Simulation summary

Crystal; Theory; Largest C-F bond length inside the adsorbate [angstrom]
CF2C(O)CHC(CF)O adsorbed on Al/Cu-terminated θ-CuAl2(101); rev-vdW-DF2; 1.39